First-principles data

- PtPdSi in Amm2: DFT (r2SCAN) lattice constant a 3.558 Å, lattice constant b 11.19 Å, lattice constant c 6.482 Å, density 12.72 g/cm³, mean distance to the nearest neighbour 2.445 Å, shortest distance between two atoms 2.391 Å
- orthorhombic LaMn₂SiN in Cmcm, #63: DFT (PBEsol) (remark: not the ground state) bulk modulus 158 GPa
- (11-20)-oriented rhombohedral Mg₂CdZn₂Se₅ surface in R3m, #160, 4.1 Å film: DFT (PBEsol) ionization energy 5.8 eV
- (0 0 1)-oriented tetragonal Pt₈Ge surface in I4/mmm, #139, 7.9 Å film: DFT (PBEsol) density of states within about 0.2 eV of the Fermi level 1.014 states/eV per atom
- orthorhombic PdPtNi₆B₄ in Amm2, #38: DFT (r2SCAN) volume 9 Å³ per atom
- Be2HgZnTe4 in P3m1, (11-20) surface, 10.4 Å film: DFT (PBEsol) surface energy 0.2 J/m²
- orthorhombic Y₂Co₅Ni₅ in Pmmm, #47: DFT (PBEsol) density of states within about 0.4 eV of the Fermi level 1.257 states/eV per atom, spin polarisation near the Fermi level -52.13 %, largest spin moment on one atom 1.488 μB
- La2GeBr2 in C2/m: MACE-MPA-0+D3(BJ) (machine-learned potential) bulk modulus 20 GPa
- Hf3ZrS8 in R-3m, sheet, 1 layer: rev-vdW-DF2 ionization energy 6.5 eV
- rhombohedral Na₂BeGeCl₆ in R3, #146: DFT (PBEsol) density 2.287 g/cm³, mean distance to the nearest neighbour 2.276 Å, lattice constant a 6.559 Å, lattice constant c 19.89 Å, mean distance from Na to its 6 nearest neighbours 2.832 Å
- HfRh3Ge2 in P63/mmc: HISS density of states within about 0.4 eV of the Fermi level 0.198 states/eV per atom
- Nb4SiC2 in Cmcm: BEEF-vdW density of states within about 0.4 eV of the Fermi level 0.421 states/eV per atom
- RbTlS in C2/m, neutral Tl-on-S antisite, 36-atom cell, from the pure elements: r2SCAN+D3(BJ) formation energy 3.5 eV
- rhombohedral MgNi₂IrO₆ in R3, #146: BEEF-vdW (remark: doubtful: the moment doesn't fit the electron count, so bands are partly filled on this k-mesh) largest spin moment on one atom 1.117 μB
- (0 0 1)-oriented orthorhombic HfCoSi₂ surface in Cmcm, #63, 13.6 Å film: GAM density of states within about 0.2 eV of the Fermi level 0.505 states/eV per atom
- B2 cobalt aluminide in Pm-3m, #221, substitutional Ni on the Co site (NiCo), 1 in 16: MS-PBEl (remark: doubtful: it includes the strain energy of another functional's geometry) substitution energy 0.2 eV
- MgIr2Sn2 in P-3m1, (0001) surface, 10.8 Å film: DFT (PBEsol) density of states within about 0.2 eV of the Fermi level 0.468 states/eV per atom
- monoclinic Ag₅Al₇ in P2/m, #10: HSE03 density of states within about 0.4 eV of the Fermi level 0.310 states/eV per atom
- orthorhombic cadmium telluride (CdTe) in Pbca, #61, (0 1 0)-oriented surface, 9.2 Å film: hybrid DFT (HSE06) ionization energy 5.9 eV; vs expt.: CdTe (F-43m): ionisation energy = 5.7 eV
- GaAl2N2P in P1, neutral Al vacancy (site 2 of 4), 24-atom cell: DFT (r2SCAN) largest shift of a host atom 0.608 Å
- orthorhombic ScPtPdNi in Pmmm, #47: DFT (PBEsol) density of states within about 0.4 eV of the Fermi level 0.854 states/eV per atom, spin polarisation near the Fermi level -17.00 %, largest spin moment on one atom 0.262 μB
- InSb₂Se, isolated sheet: TM (remark: doubtful) work function 5.3 eV
- Li2MnTeO6 in C2, (100) surface, 9.5 Å film: HISS ionization energy 9.0 eV
- (1 0 0)-oriented monoclinic NbWGe₂Si₂ surface in C2/m, #12, 8.1 Å film: DFT (PBEsol) work function 4.3 eV